Computed values

## MgZn2WO6 in R3, rhombohedral, neutral Mg vacancy (VMg), 40-atom supercell, elemental reference states
DFT-PBEsol results
defect formation enthalpy ΔHf: 8.19 eV

## In2S in R-3m, rhombohedral, neutral S vacancy (VS), supercell of 24 atoms, under indium-rich conditions
DFT (LDA) results
remark: doubtful: it includes the strain energy of another functional's geometry
defect formation enthalpy ΔHf: 0.82 eV

## Y3Ir2Pd in Cmmm, neutral Pd-on-Ir antisite, 24-atom cell, from the pure elements
DFT-PBEsol results
defect formation enthalpy ΔHf: -0.30 eV

## NiCu6Zn in P4/mmm, tetragonal, neutral H interstitial (H_i), 32-atom supercell, elemental reference states
BLYP results
remark: doubtful: it includes the strain energy of another functional's geometry
defect formation enthalpy ΔHf: 0.83 eV

## Sr3Mg2Au4Ga2 in P-3m1, trigonal, neutral Sr vacancy (VSr) (12-fold site), 33-atom supercell, elemental reference states
r2SCAN+D3(BJ)+SOC results
remark: doubtful: it includes the strain energy of another functional's geometry
defect formation enthalpy ΔHf: 3.48 eV

## CaScCuS2Te in Cmcm, orthorhombic, neutral Cu vacancy (VCu), 36-atom supercell, elemental reference states
GAM results
remark: doubtful: it includes the strain energy of another functional's geometry
defect formation enthalpy ΔHf: -0.37 eV

## Ga3AlP3Sb in R3m, rhombohedral, neutral Sb vacancy (VSb), 32-atom supercell, elemental reference states
DFT-r2SCAN results
remark: doubtful
defect formation enthalpy ΔHf: 2.21 eV

## ScAgGa in P31m, trigonal, neutral H interstitial (H_i), 27-atom supercell, elemental reference states
DFT (LDA) results
remark: doubtful: it includes the strain energy of another functional's geometry
defect formation enthalpy ΔHf: -0.55 eV

## Al3N2P in Cm, monoclinic, neutral antisite P on the Al sublattice (PAl) (site 5 of 6), 36-atom supercell, elemental reference states
DFT-r2SCAN results
defect formation enthalpy ΔHf: 4.15 eV

## MgCdZn2O4 in P2/m, neutral O vacancy (next to 1 Cd, 2 Mg and 3 Zn), 32-atom cell, from the pure elements
MACE-MPA-0+D3(BJ) (machine-learned potential) results
defect formation enthalpy ΔHf: 4.71 eV

## Pt8PdCu2 in P-1, neutral B interstitial, 33-atom cell, from the pure elements
DFT-r2SCAN results
defect formation enthalpy ΔHf: -0.34 eV

## ScRhNiZn in F-43m, cubic, neutral antisite Sc on the Zn sublattice (ScZn), 32-atom supercell, elemental reference states
DFT-HSE06 results
remark: doubtful: it includes the strain energy of another functional's geometry
defect formation enthalpy ΔHf: -0.11 eV

## ZrSn3S7Se in P1, triclinic, neutral Se self-interstitial (Se_i), 24-atom supercell, elemental reference states
r2SCAN+D3(BJ) results
remark: doubtful: it includes the strain energy of another functional's geometry
defect formation enthalpy ΔHf: 1.04 eV

## TiRh4Zn2Ge in P4/mmm, neutral Zn vacancy (site 1 of 2), 32-atom cell, from the pure elements
N12 results
remark: doubtful: it includes the strain energy of another functional's geometry
defect formation enthalpy ΔHf: 1.17 eV

## In3Ga4P3As4 in R3m, rhombohedral, neutral In vacancy (VIn) (next to 4 P), 42-atom supercell, elemental reference states
DFT-PBEsol results
remark: doubtful: it relaxed to a cell whose proportions differ from the given one's by over 8%
defect formation enthalpy ΔHf: 3.72 eV

## Ba2ZnS3 in Pnma, orthorhombic, neutral S vacancy (VS) (site 2 of 3), 48-atom supercell, elemental reference states
AM05 results
remark: doubtful: it includes the strain energy of another functional's geometry
defect formation enthalpy ΔHf: 4.29 eV